Calculations on the reaction C5H13O3Si* + H* → C5H14O3Si at a full inhibitor layer of trimethoxy(propyl)silane (bound by Si(nPr)(OMe)3 + H* → SiC5H13O2* + CH4O; 2.8 per nm²) on a-SiO2 slab with 4.1 surface OH per nm² (simulation cell cross-section 1.45 nm²) with transition-state theory on r2SCAN+rVV10 (remark: this method missed its lab check on layers' densities and losses; a higher saddle may lie on the way; one patch of a glass that a learned potential made; the loss may only thin the layer; the slab has a lower form; with estimated vibrations) yield a log₁₀ of the net reaction rate per surface site (s⁻¹) at 150 °C, side reactions ignored of -30.4, a log₁₀ of the net reaction rate per surface site (s⁻¹) at 250 °C, side reactions ignored of -22.2, a log₁₀ of the net reaction rate per surface site (s⁻¹) at 350 °C, side reactions ignored of -16.6 and a log₁₀ of the net reaction rate per surface site (s⁻¹) at 450 °C, side reactions ignored of -12.5.